Computed values

| Compound | Case | Functional | Remark | Result |
|---|---|---|---|---|
| Ti on the Si site at the (103)[010] symmetric tilt grain boundary in C11b WSi₂ | 1.00 nm² per solute atom | r²SCAN | not checked against measurements | segregation energy from a substitutional site in bulk WSi2 (negative if bound) (most stable site) -1.67 eV |
| B on the Si site at the tetragonal WSi₂(110)/Si-terminated 3C-SiC(111) coincidence interface | substituting on the most open Si site, one solute atom per 0.71 nm², matched at 4:9 surface cells, rotated by 0.2°, SiC strained by -1.7% and -2.5% | r²SCAN | not checked against measurements; an idealized interface, with no sites tried inside the SiC | segregation energy from a substitutional site in bulk WSi2 (negative if bound) 0.09 eV |
| Ru on the W site at the coincidence interface between tetragonal WSi₂(110) and N-terminated TiN(111) | one solute per 0.71 nm² of interface, lattice-matched at 4:9 surface cells with a 0.2° twist, mismatch strain of 1.2% and 0.4% taken up by TiN | r²SCAN | not checked against measurements; an idealized interface, with no sites tried inside the TiN | segregation energy from a substitutional site in bulk WSi2 (negative if bound) (most stable site) -1.49 eV |